First-principles data

Q: What does r²SCAN give for ordered Sn0.25Si0.75 [P-3m1] (at 4.5 GPa)?
A: The mean atomic volume is 22.3 Å^3/atom.